We ran r²SCAN+U+rVV10 on V2O3(OH) [Pmc21] and found that its volume is 9.6 Å³ per atom.